Ti5Pd3Si8 (space group Pm)
functional: PBEsol
average distance from Pd to its 6 nearest neighbors: 2.528 Å

As₂CuP₂Pd₅ (space group Fmm2)
functional: PBEsol
average distance from Pd to its 6 nearest neighbors: 2.546 Å